Compound, Space group, Method, Result, measured
Cu2CdIn2Se5, C2221, r²SCAN, ρ 5.65 g/cc; energy above the convex hull of competing phases 5 meV atom⁻¹; cohesion energy 3.22 eV atom⁻¹, -
Sr5Ag2O8, I4/mmm, r²SCAN, ρ 5.78 g/cc; energy above the convex hull of competing phases -15 meV atom⁻¹; cohesion energy 4.61 eV atom⁻¹, -
rubidium tetracyanoplatinate, "Imma, no. 74", r2SCAN+rVV10, ρ 3.49 g/cc; energy above the convex hull of competing phases 26 meV atom⁻¹; cohesion energy 5.51 eV atom⁻¹, -
Al1 Cu1 Gd1, "P-62m, no. 189", r²SCAN, ρ 7.11 g/cc; energy above the convex hull of competing phases -33 meV atom⁻¹; cohesion energy 4.28 eV atom⁻¹; electronic DOS g(E_F) 0.51 per eV per atom, -
Nb4 O12 Sr3, "Im-3m, no. 229", r²SCAN, ρ 5.36 g/cc; energy above the convex hull of competing phases 3 meV atom⁻¹; cohesion energy 6.56 eV atom⁻¹; electronic DOS g(E_F) 0.19 per eV per atom, -
LaPtCuSn2, P21/m, r²SCAN, ρ 9.52 g/cc; energy above the convex hull of competing phases 1 meV atom⁻¹; cohesion energy 4.77 eV atom⁻¹; electronic DOS g(E_F) 0.42 per eV per atom, -
Ca2Ag5Zn5, Pmmm, r2SCAN+rVV10, ρ 7.09 g/cc; energy above the convex hull of competing phases 5 meV atom⁻¹; cohesion energy 2.60 eV atom⁻¹; electronic DOS g(E_F) 0.42 per eV per atom, -
Cl1 Mo3 S3, "R-3, no. 148", r²SCAN, ρ 5.08 g/cc; energy above the convex hull of competing phases 11 meV atom⁻¹; cohesion energy 4.73 eV atom⁻¹; electronic DOS g(E_F) 0.58 per eV per atom, -
boron nitride, "Fmm2, no. 42", r2SCAN+rVV10, ρ 2.31 g/cc; energy above the convex hull of competing phases -1227 meV atom⁻¹; cohesion energy 6.96 eV atom⁻¹, "BN (cubic (c-BN), F-43m): density = 3.49 g/cm³; BN (phase not stated): cohesive energy = 1299 kJ/mol (heats of formation)"
Ca16AuSi7O32, Cm, HSEsol, ρ 3.37 g/cc; energy above the convex hull of competing phases 62 meV atom⁻¹, -
Bi1 Na1 Te2, "R-3m, no. 166", r²SCAN, ρ 6.13 g/cc; energy above the convex hull of competing phases -57 meV atom⁻¹; cohesion energy 2.62 eV atom⁻¹, -
Sn3WO6, C2/c, r2SCAN+rVV10, ρ 6.51 g/cc; energy above the convex hull of competing phases 205 meV atom⁻¹; cohesion energy 5.22 eV atom⁻¹, -
Al1 Ni1 Th1, "P-62m, no. 189", r²SCAN, ρ 9.11 g/cc; energy above the convex hull of competing phases -56 meV atom⁻¹; cohesion energy 5.32 eV atom⁻¹; electronic DOS g(E_F) 0.37 per eV per atom, -
Be31 Fe1 O32, "Fmm2, no. 42", r2SCAN0, ρ 3.08 g/cc; energy above the convex hull of competing phases 39 meV atom⁻¹, -
As2 Ge1 Se4, "R-3m, no. 166", r2SCAN+rVV10, ρ 5.63 g/cc; energy above the convex hull of competing phases 73 meV atom⁻¹; cohesion energy 3.12 eV atom⁻¹, -
Bi2 Ca1 Pd3, "C2/m, no. 12", r²SCAN, ρ 9.81 g/cc; energy above the convex hull of competing phases 19 meV atom⁻¹; cohesion energy 3.68 eV atom⁻¹; electronic DOS g(E_F) 0.41 per eV per atom, -